Simulation summary

Compound & System & Method & Remark & Layer-resolved ECoN averaged over both slab faces, cation layer 1 from the surface & Layer-resolved ECoN averaged over both slab faces, cation layer 2 from the surface & Layer-resolved ECoN averaged over both slab faces, cation layer 3 from the surface & Layer-resolved ECoN averaged over both slab faces, cation layer 4 from the surface \\
\hline
a free-standing (110) film of 8 cation layers cut from polar orthorhombic (Pca21) Hf0.5Zr0.5O2 & polar axis c, Hf and Zr in alternate planes, with 1 HF taken up on each face per 37 Å² cell & r2SCAN+rVV10 & not checked against measurements & 5.9 & 6.5 & 6.8 & 6.8 \\